Simulation summary

Q: What does r2SCAN+rVV10 give for RhBiS (No. 198)?
A: The calculated bandgap is 0.61 eV.

Task: estimate the VASP (PBE, half hole) result for H–Si(CH2)–Si–F dimers at +0.5% strain.
Answer: Si 2p CLS (right atom) 0.99 eV

Q: What does HSE06, with the vacuum from r2SCAN+rVV10 give for the (010) surface plane of KAsO2 (No. 57)?
A: The ionisation energy calculated with HSE06 is 6.86 eV and the electron affinity χ calculated with HSE06 is 1.84 eV.

Q: What does VASP (PBEsol) give for WSe2 doped to 10^20.52 cm⁻³ with niobium, grown at 1075 °C in 10^0 bar of hydrogen with the anion chemical potential a fraction 0.65 of the way from the anion-poor to the anion-rich limit, and subsequently annealed at 1050 °C?
A: The log10 hole carrier concentration (cm-3) is 20.52, the acceptor level E_A is 0.0789 eV, the common logarithm of the solubility per cubic centimeter is 21.25 and the supersaturation expressed as a chemical potential difference is -0.480 eV.

Q: What does DD-RSH-CAM with spin-orbit coupling give for rock-salt CaTe (No. 225)?
A: The calculated lowest direct band-to-band transition energy minus band gap in DD-RSH-CAM is 1.30 eV.

Q: What does DFT (r2SCAN) give for ZnMg2Cl6 (No. 162)?
A: The total magnetic moment per atom is 0.00 μ_B/atom.

Task: estimate the DFT (r2SCAN) result for AlMgH5 (No. 20).
Answer: V/N 8.9 Å³ per atom

Q: What does VASP (PBEsol with hybrid band edges) give for ZnTe–MgTe alloy (5% MgTe) doped with P to 10^19.55 cm⁻³ and grown at 700 °C, anion share 0.45 and a hydrogen partial pressure of 10^0 bar?
A: The log10 hole carrier concentration (cm-3) is 19.48, the log₁₀ of the concentration of compensating charges in cm⁻³ is 17.84 and the supersaturation expressed as a chemical potential difference is 0.480 eV.

Task: estimate the r2SCAN+rVV10 result for YHCl (No. 166).
Answer: V/N 18.4 Å³ per atom

Q: What does DFT (r2SCAN) give for SiO2: α-quartz with 1 Al and 1 H added, and 2 O and 1 Si removed, in charge state +2, structure 9ba693?
A: The relative energy (starting structure = 0) is -2.42 eV.

Q: What does r2SCAN+U give for a neutral O vacancy in KNi2MnO6 (R-3) (O-rich)?
A: The defect formation enthalpy ΔH_f is 2.09 eV.

Q: What does DFT (r2SCAN) give for Tl4AgPt3Cs2 (No. 191)?
A: The V/N is 39.8 Å³ per atom.

Q: What does r2SCAN+rVV10 give for Rh2Pt7Te8 (No. 166)?
A: The enthalpy of formation is -0.31 eV/atom.

Q: What does hybrid DFT (HSE06) give for Tl3RbO2F4 (No. 26)?
A: The calculated bandgap is 2.28 eV.

Task: estimate the r2SCAN+D4 result for HfO(TeO3) (P21/c).
Answer: V/N 12.8 Å³ per atom

Q: What does PBE bands corrected to HSE06 with PBE electron-phonon scattering, in an energy-diffusion equation give for a 3.3 µm thick 3C-BN layer doped at 7 × 10¹⁵ cm⁻³?
A: The electric field for an electron ionisation coefficient of 10⁴ cm⁻¹ is 7.37 MV/cm.

Task: estimate the r2SCAN+rVV10 result for Cs2Ag2ZrTe4 (C222).
Answer: decomposition energy ΔE_d (compound minus competing phases) -42 meV per atom

Q: What does PET-MAD corrected by r2SCAN, by classical dynamics give for BiPbKF6 (No. 63) (element: F, temperature: 800, vacancies: 0)?
A: The log D_tr (or upper bound) for F in the ideal lattice from DFT-corrected MLIP MD at T = 800 K is -4.85 cm²/s, the logarithm of the fluorine ion conductivity (or its upper limit) in the pristine crystal at 800 K is 0.23 log₁₀ of S/cm and the activation energy of fluorine self-diffusion in the defect-free crystal from molecular dynamics with a DFT-corrected interatomic potential is 0.25 eV.

Q: What does optB86b-vdW give for CuRa (No. 166)?
A: The interlayer slip barrier per unit area is 1.07 meV/Å^2 and the energy barrier for interlayer sliding at the more resistant gap if two exist is 1.07 meV/Å^2.

Task: estimate the r2SCAN+rVV10 result for the (100) surface plane of MgSiI4 (No. 13).
Answer: depth of the valence band maximum below the vacuum level in semilocal DFT 5.51 eV and electron affinity χ from a semilocal functional 3.12 eV

Q: What does r2SCAN+rVV10 give for PdLi2Cl6 (No. 12)?
A: The calculated smallest valence-to-conduction band separation at the same k-point is 1.79 eV.

Q: What does hybrid DFT (HSE06) give for NbO5P (No. 85)?
A: The calculated bandgap is 5.03 eV.

Q: What does our DFT code (PBEsol) give for GaN: GaN with 1 F, 1 N and 1 Si added, and 1 Ga removed, structure b3f12e?
A: The relative energy (starting structure = 0) is -0.35 eV.

Q: What does DFT (r2SCAN) give for CuZrSiAs (No. 129)?
A: The enthalpy of formation is -0.68 eV/atom.